How well do first-principles methods describe SiO2 (P6222)?

Transverse speed of sound: calculated: MACE-MPA-0 (machine-learned potential) 3.88 km/s; CHGNet 0.3.0 (machine-learned potential) 3.735 km/s; BKS (force field) 3.15 km/s; SevenNet-0 (machine-learned potential) 3.749 km/s; DFT-PBE 3.534 km/s; rev-vdW-DF2 4.499 km/s | experiment: 4.015 km/s (β-quartz, single crystal, 1000 K, Hill average from single-crystal constants, resonance)
Bulk modulus: calculated: rev-vdW-DF2 130.1 GPa; SevenNet-0 (machine-learned potential) 132.5 GPa; MACE-MPA-0 (machine-learned potential) 139.5 GPa; BKS (force field) 172.6 GPa; DFT-PBE 135 GPa; CHGNet 0.3.0 (machine-learned potential) 131.2 GPa | experiment: 54 GPa (high quartz, high-temperature phase)
Poisson's ratio: calculated: BKS (force field) 0.434; CHGNet 0.3.0 (machine-learned potential) 0.384; rev-vdW-DF2 0.333; SevenNet-0 (machine-learned potential) 0.384; MACE-MPA-0 (machine-learned potential) 0.382; DFT-PBE 0.398 | experiment: 0.194 (high quartz, high-temperature phase)
Shear modulus: calculated: BKS (force field) 23.9 GPa; SevenNet-0 (machine-learned potential) 33.34 GPa; rev-vdW-DF2 48.75 GPa; CHGNet 0.3.0 (machine-learned potential) 33.01 GPa; MACE-MPA-0 (machine-learned potential) 35.8 GPa; DFT-PBE 29.62 GPa | experiment: 41.5 GPa (high quartz, high-temperature phase)
Cohesive energy: calculated: AFQMC 6.454 eV/atom; DFT-r2SCAN 6.46 eV/atom | experiment: 1859 kJ/mol, or 6.422 eV per atom (β-quartz, 873 K, enthalpy of atomisation from thermochemical data)
Density: calculated: DFT-HSE06 2.431 g/cm³; DFT (LDA) 2.439 g/cm³; DFT-PBEsol 2.4 g/cm³; DFT-PBE 2.371 g/cm³; DFT-r2SCAN 2.433 g/cm³ | experiment: 2.53 g/cm³ (β-quartz, high-temperature form)